At the rev-vdW-DF2 level, chd adsorbed on Rh(111) precovered with 1.9 (EtCp) per nm² (1.57 nm² cell, chd: 1,3-cyclohexadiene) shows a net Bader charge on the adsorbate of -0.26 e, a work function change on adsorption of -0.07 eV and a highest harmonic wavenumber of the adsorbate of 3034 cm-1.

At the rev-vdW-DF2 level, CH3CH2CHC adsorbed on the Ir(100) surface shows a net Bader charge on the adsorbate of -0.34 e, a work function change on adsorption (one adsorbate per 1.19 nm²) of -0.56 eV and a highest harmonic wavenumber of the adsorbate of 3018 cm-1.

At the rev-vdW-DF2 level, MoO2(acac)2 on Mo(321) with 7.8 H/nm² preadsorbed (1.67 nm² cell, acac: acetylacetonate) shows a net Bader charge on the adsorbate of -3.15 e, a work function change on adsorption of -1.08 eV and a highest harmonic wavenumber of the adsorbate of 3109 cm-1.